Simulation summary

Q: What does TASK give for interstitial O near the interface of amorphous SiO₂ on amorphous InGaZnO₄ (model 2) (1.9 Å deep in the amorphous SiO₂ measured from interface #2, number of bonds: 1 to O for charge +1 e, 1 to In and 1 to Si for charge -2 e) (remark: one site in one model; the same calculation in HSE06 missed its lab check)?
A: The E(+1/0) − EV, with EV of amorphous InGaZnO₄ is 0.64 eV.

Task: estimate the HSE result for interstitial O near the interface of amorphous Al2O3 on amorphous InGaZnO4 (6.0 Å into the amorphous InGaZnO4 from interface 2, bonded to 2 O at charge +2, bonded to 1 Ga + 3 In + 1 Zn at charge -2) (remark: one site in one model; a metastable level; includes a wider rearrangement of the stack; not converged with the cell's size; this method missed its lab check).
Answer: E(+2/+1) − EV, with EV of amorphous InGaZnO₄ 1.36 eV, trap level (+2/+1) below EC of a-InGaZnO₄ 1.27 eV, E(+2/+1) − EV, with EV of amorphous Al₂O₃ 1.29 eV, trap level (+2/+1) below EC of a-Al₂O₃ 4.15 eV, E(-1/-2) − EV, with EV of amorphous InGaZnO₄ 1.26 eV and trap level (-1/-2) below EC of a-InGaZnO₄ 1.36 eV